At the DFT-PBEsol level, α-Si3N4 (space group P31c) (+1.5% [1-100] uniaxial strain) shows a mean lateral strain ε_lat of -0.364 %.

At the DFT (r2SCAN) level, monoclinic Ge2Sb2STe4 (space group Cm) (remark: doubtful: the gap is so narrow that the bands may be inverted) shows a conduction-band effective mass of 0.10 m_0.

According to vdW-DF-cx, rhombohedral PbZnSe2 (space group R3m) has a calculated band gap of 0.5 eV.

According to DFT (LDA), trigonal PtZrSe4 (space group P-3m1) has a volume per atom of 21 A^3/atom.

At the DFT-PBE level, rhombohedral In3AlP2As2 (space group R3m) (-1.5% [1-100] uniaxial strain) shows a unit-cell parameter a of 4.171 Å, a c-axis length of 41.41 Å, a mass density of 4.612 g/cm³, a mean nearest-neighbour distance of 2.538 Å, a shortest center-to-vertex distance in the In coordination polyhedron of 2.567 Å and a d_max from In to its first coordination shell of 2.683 Å.

At the PET-OMAD-S (machine-learned potential) level, Ag2CuSn (space group Pmm2) (remark: without LO-TO splitting) shows a maximum zone-center phonon frequency (no LO-TO splitting) of 181 cm^-1.

At the DFT (r2SCAN) level, Ca2HfRuO6 (space group P4/mmm) (remark: doubtful) shows a DOS within ~0.2 eV of EF of 0.200 states/eV per atom, a degree of spin polarisation around EF of -90.56 % and a largest atomic spin magnetic moment of 1.148 Bohr magnetons.

According to DFT (LDA), orthorhombic AgCu3Ni2Sn2 (space group Amm2) (biaxial ε∥ = +1.5%, (010) plane) has a DOS within ~0.2 eV of EF of 0.467 states/eV per atom.

At the AM05 level, Sb2TaMoO8 (space group I-4) shows a DOS within ~0.4 eV of EF of 0.215 states/eV per atom and a largest atomic spin magnetic moment of 0.667 Bohr magnetons.

At the PBE+D3(BJ) level, rhombohedral SnBi2S6 (space group R3) (biaxial ε∥ = -1%, (0001) plane) shows a strain perpendicular to the (0001) plane of 0.622 %.

According to DFT-PBE, NaLiTa2Se6 (space group R3) has a lowest optical phonon frequency at Γ (imaginary shown as negative) of 40.67 cm^-1.

At the HSE06@PBE level, monoclinic ZrPtS4 (space group C2/m) shows a calculated Eg^dir of 1.530 eV.

According to PBE+D3(BJ), tetragonal PbSnO2 (space group P4mm) has a unit-cell parameter a of 3.919 Å, a c-axis length of 4.859 Å, a mass density of 7.966 g/cm³, a mean nearest-neighbour distance of 2.256 Å, a shortest center-to-vertex distance in the Sn coordination polyhedron of 2.221 Å and a d_max from Sn to its first coordination shell of 2.221 Å.

According to DFT-PBEsol, cubic Ba2ZrTiO6 (space group Fm-3m) (+1.5% [110] uniaxial strain) has a strain energy per atom of 2.411 meV/atom and a uniaxial tensile stress (negative in compression) of 3.777 GPa.

At the MACE-MPA-0 (machine-learned potential) level, PtCoAl4 (space group P4/mmm) shows a formation energy of -0.6 eV atom⁻¹.

According to EDIP (force field), 2H-SiC (space group P63mc) (started as wurtzite) has a G_VRH of 152.3 GPa, a Young's modulus E in the Hill approximation of 373.1 GPa, a c11 of 436.9 GPa, a c12 of 128.7 GPa, a c13 of 112.3 GPa and a c33 of 453.1 GPa. Experimentally, SiC (phase not stated) has a shear modulus of 168 GPa (298 K). Experimentally, SiC (α, P63mc) has a Young's modulus of 414 GPa (ceramic).

According to DFT (LDA), siderite (FeCO3) (space group R-3c) has a largest atomic spin magnetic moment of 3.390 Bohr magnetons. When FeCO3 (R-3c) is measured, the ordered moment is 5 μB (calcite type, for Fe, neutron diffraction).

According to DFT-PBEsol, cubic perovskite KMnF3 (biaxial ε∥ = +1%, (001) plane) has a mass density of 3.384 g/cm³, a mean nearest-neighbour distance of 2.268 Å, a shortest center-to-vertex distance in the K coordination polyhedron of 2.962 Å, a d_max from K to its first coordination shell of 2.987 Å and a strain perpendicular to the (001) plane of -0.685 %. When unstrained KMnF3 (perovskite, Pm-3m) is measured, the density is 3.42 g/cm³.

At the PET-MAD-S 1.6 (machine-learned potential) level, GaAlSb2 (space group R3m) (+1% biaxial strain in the (0001) plane) shows a strain energy per atom of 1.932 meV/atom and a ⟨σ∥⟩ (tension positive) of 1.047 GPa.

At the PET-OMat-S (machine-learned potential) level, monoclinic In3Al2P3As2 (space group Cm) (biaxial ε∥ = -0.75%, (001) plane) shows a strain energy per atom of 0.954 meV/atom and a ⟨σ∥⟩ (tension positive) of -0.821 GPa.

At the DFT (r2SCAN) level, trigonal RuCo2Si6 (space group P-3m1) shows a DOS within ~0.2 eV of EF of 0.316 states/eV per atom.

According to DFT-PBE, Al4PAs3 (space group P3m1) has a volume per atom of 23 A^3/atom.

At the PET-OMat-S (machine-learned potential) level, trigonal ordered Cd0.5Zn0.5S (space group P3m1) (-2.4% [0001] uniaxial strain) shows a volume per atom of 23 A^3/atom.

At the DFT-PBEsol level, monoclinic ordered Si1.5Ge0.5C (space group Cm) (pressure: 3 GPa) shows a d_max from Si to its first coordination shell of 2.437 Å and a volume strain εV of -7.596 %.

According to PET-OMat-S (machine-learned potential), hexagonal AlP (space group P-6m2) (remark: doubtful: it includes the strain energy of another functional's geometry) has a formation energy of -0.1 eV atom⁻¹. Experimentally, AlP (F-43m) has a formation enthalpy of -166.5 kJ/mol (single crystal, 298 K).

At the DFT-PBEsol level, monoclinic W3Re (space group P2/m) (biaxial ε∥ = +2%, (001) plane) shows a DOS within ~0.2 eV of EF of 0.730 states/eV per atom, a Fermi velocity averaged over the Fermi surface of 5.927 10⁵ m/s, a strain energy per atom of 20.43 meV/atom and a ⟨σ∥⟩ (tension positive) of 10.66 GPa.

According to PET-OMAD-S (machine-learned potential), hexagonal TiNbN2 (space group P-6m2) (pressure: 2 GPa) has a volume per atom of 10 A^3/atom.

According to GW (G0W0 from PBE), rhombohedral ZnSnO3 (space group R32) has a calculated band gap of 2.4 eV. Experimentally, ZnSnO3 (phase not stated) has a band gap of 3.5 eV (1e+20 carriers per cm³).

At the DFT-PBE level, tetragonal MnFeNi6 (space group P4/mmm) shows a volume per atom of 11 A^3/atom.

According to DFT-PBEsol, trigonal Ru7Rh2Pt5 (space group P3m1) (biaxial ε∥ = +1.6%, (10-10) plane) has a volume per atom of 14 A^3/atom.

At the DFT (r2SCAN) level, FeSi (space group Pm-3m) (remark: doubtful) shows a DOS within ~0.2 eV of EF of 0.191 states/eV per atom and a Fermi velocity averaged over the Fermi surface of 1.943 10⁵ m/s.

At the DFT-PBEsol level, Ru2Ni (space group P63/mmc) (remark: without LO-TO splitting) shows a maximum zone-center phonon frequency (no LO-TO splitting) of 284 cm^-1.